{"formula": "NiSi", "sg": "Pnma, No. 62", "case": "randomly distributed substitutional B on Si sites, 3.1 per 100 lattice sites, or 6% of the Si sites, atoms at rest, averaged over directions", "xc": "r2SCAN + Kubo-Greenwood on PBEsol geometries", "remark": "not checked against measurements; the extrapolation to zero broadening is over 20% unsure", "residual electrical resistivity [μΩ cm]": 10.8, "residual resistivity per unit defect concentration [μΩ cm per % of sites]": 3.5}